{"compound": "unsupported (1̄11) nanosheet comprising 5 cationic layers of m-HfO₂ (P21/c)", "system": "after adsorption of 1 H₂O per 44 Å² on each of the two surfaces", "method": "LDA on r²SCAN+rVV10 geometries", "remark": "not checked against measurements", "energy above the monoclinic bulk (space group P21/c), with H₂O referenced to the free molecule at 0 K [meV per cation]": 194.1}